{"compound": "Mo8Eu4CaCs3O32", "space_group": "P1", "method": "r2SCAN", "cell volume per atom [Å³/atom]": 16.3}
{"compound": "Ni5P4O16", "space_group": "P-1", "method": "r2SCAN", "highest magnetic moment on any atom [μ_B]": 1.69, "magnetisation μ_0M [T]": 0.00, "FM stabilisation energy against the most favourable competing order [meV per magnetic atom]": -12}